Calculated properties

TaHfW2 in Fm-3m, cubic by vdW-DF2 → bulk modulus 191 GPa
ZrNi2In3 in P6/mmm, hexagonal by PET-OMat-S (machine-learned potential) → bulk modulus 109 GPa
MoCo4Pt in F-43m by MACE-MPA-0 (machine-learned potential) → bulk modulus 219 GPa
ZrNb2Al4 in I4/mmm, tetragonal by SevenNet-0 (machine-learned potential) → bulk modulus 124 GPa
LiNbPtZn in F-43m, cubic by HSE06 → bulk modulus 163 GPa
YNi2Ge in P63/mmc by PET-OMat-S (machine-learned potential) → bulk modulus 101 GPa
Hf5Cr in Cmmm, orthorhombic by SevenNet-0 (machine-learned potential) (remark: doubtful: it relaxed to a cell whose proportions differ from the given one's by over 8%) → bulk modulus 123 GPa
YIn3AlN5 in Imm2, on the lattice of ScIn3AlN5 by r2SCAN → bulk modulus 176 GPa
LuCo2In in Pmma by PET-OMat-S (machine-learned potential) → bulk modulus 94 GPa
AgGaSe2 in P-4m2, tetragonal by optB86b-vdW → bulk modulus 56 GPa [experimental value: AgGaSe2 (chalcopyrite, I-42d): bulk modulus 54.8 GPa]
HgCd2S2Se in P3m1, trigonal by MACE-MPA-0 (machine-learned potential) → bulk modulus 46 GPa
MnPtAu2 in P4/mmm, tetragonal by PBEsol (remark: not the ground state) → bulk modulus 189 GPa
SrPbHgO2Cl2 in Cm, monoclinic, in the BaPbHgO2Cl2 lattice by HSE06 → bulk modulus 18 GPa
Ti2Ni4ZnAl in P-3m1, on the lattice of Hf2Ni4ZnAl by HSE06 → bulk modulus 107 GPa
Ti5Ga in Cmmm, orthorhombic, in the Ti5Sn lattice by MACE-MPA-0 (machine-learned potential) → bulk modulus 89 GPa
MoNi3 in P6_3/mmc, hexagonal by HSE06 → bulk modulus 249 GPa
SrRu2Se6 in P-31m, trigonal by PBEsol → bulk modulus 80 GPa
YPd2Al3 in P6/mmm, hexagonal by PET-OMAD-S (machine-learned potential) → bulk modulus 111 GPa
BeMg6Te7 in R3 by PET-OMAD-S (machine-learned potential) → bulk modulus 37 GPa
TaSiP in P4/nmm, tetragonal by r2SCAN → bulk modulus 186 GPa
TiPtPb in F-43m, cubic by LDA → bulk modulus 147 GPa
Li3TaO4 in I-43m, cubic by HSE06 → bulk modulus 106 GPa
RbSr2BiO5 in Immm by SevenNet-l3i5 (machine-learned potential) → bulk modulus 73 GPa
MgPbHg6Se8 in Pm, monoclinic by PET-OMat-S (machine-learned potential) → bulk modulus 39 GPa
Sc2SbSe in R-3m, rhombohedral, in the Sc2SbTe lattice by MACE-MPA-0 (machine-learned potential) → bulk modulus 39 GPa
CaAuHg3 in I4mm by PET-OMat-S (machine-learned potential) → bulk modulus 40 GPa
MnCo4Pd4 in I4/mmm by r2SCAN → bulk modulus 173 GPa
Cs2CeI6 in P-3m1, trigonal by r2SCAN → bulk modulus 10 GPa
Co3PdNi2 in Amm2, orthorhombic by EAM (force field) → bulk modulus 167 GPa
TiV2MoO6 in R3, rhombohedral by MACE-MPA-0 (machine-learned potential) (remark: doubtful: it relaxed to a cell whose proportions differ from the given one's by over 8%) → bulk modulus 186 GPa
Cs4In4Po3Te in Cm, monoclinic by PET-MAD-S 1.6 (machine-learned potential) → bulk modulus 17 GPa
Nb2As2P in Cm by PET-OMat-S (machine-learned potential) → bulk modulus 123 GPa